Calculated properties

We ran ωB97X-D3(BJ) on the ligand-exchange pathway from HfH2I2 + SiH4 to HfH3I + SiH3I in the gas phase and found that its distance between the Hf and I atoms of the reacting bond in the first reactant is 2.65 Å, its Mayer bond index for the Hf-I bond that reacts in the first reactant is 1.20, its Hirshfeld charge of Hf in the first reactant is 0.55 e, its separation between the Si and H atoms of the second reactant's reacting bond is 1.48 Å, its BO_Mayer(Si–H) of the reacting bond in reactant 2 is 0.96 and its Hirshfeld atomic charge q(Si) in the second reactant is 0.29 e.